First-principles data

Formula	Space group	Case	Functional	Remark	Ionisation energy [eV]
Au2BrI	-	S substituting for I in a sheet, 1 in 9	HSE06	doubtful	5.49
MgHgI2	R-3m	(11-20) surface, 8.2 Å film	AM05	doubtful: the cells may differ in a second way, such as a distortion that only some of them made, so their differences needn't come from the stated change	4.77